DFT results

Formula; Symmetry; Functional; Energy of formation [eV per atom]
WMn2Si; Fm-3m; DFT (PBEsol); -0.4